With HSE06, we obtain for C on O's site near the interface of amorphous SiO2 on β-Ga2O3(-201) (3.2 Å into the β-Ga2O3 from interface 1) (remark: one site in one model; a metastable level; this method missed its lab check) a (+1/0) charge transition level above the VBM of β-Ga2O3 of 2.48 eV, a (0/-1) charge transition level above the VBM of β-Ga2O3 of 2.77 eV and a (-1/-2) charge transition level above the VBM of β-Ga2O3 of 2.19 eV.